Simulation summary

At the r2SCAN meta-GGA level, Mn3HgSe3Te in P3m1, trigonal (remark: not the ground state) shows a direction-averaged hole mass mh (harmonic mean) of 0.200 m_e and a largest local magnetic moment (spin contribution) of 4.568 μ_B.
At the r2SCAN meta-GGA level, ordered Cd2Mg0.5Hg0.5BeTe4 in Imm2, orthorhombic shows a direction-averaged hole mass mh (harmonic mean) of 0.261 m_e.
At the mTASK level, Be2BO3H in R-3c, rhombohedral (+3% biaxial (0001) strain at constant perpendicular cell length) shows a direction-averaged hole mass mh (harmonic mean) of 1.784 m_e.
According to r2SCAN meta-GGA, PbPtO3 in Cmcm has a direction-averaged hole mass mh (harmonic mean) of 0.865 m_e.